Simulation summary

Task: estimate the rev-vdW-DF2 result for AlCl2F* on Al/Ir-terminated IrAl(110).
Answer: shortest Al–Ir bond length between adsorbate and surface 2.45 Å, shortest bond from adsorbate Al to surface Al 2.84 Å, shortest Cl–Ir bond length between adsorbate and surface 2.56 Å, shortest F–Al bond length between adsorbate and surface 1.89 Å, longest Al-Cl bond length in the adsorbate 2.29 Å and aluminum–fluorine bond length in the adsorbate 1.82 Å

Task: estimate the r²SCAN+rVV10 result for AlEt3 adsorbed on bare Ir(111) (molecular adsorbate, areal density 0.98 nm⁻²) (remark: partly dissociated, with a bond stretched by over 18%).
Answer: shortest bond from adsorbate Al to surface Ir 2.43 Å, shortest bond from adsorbate C to surface Ir 2.19 Å, largest adsorption-induced change in Al-C bond length 0.414 Å, largest adsorption-induced change in C-H bond length 0.014 Å and largest change in C-C bond length on adsorption -0.013 Å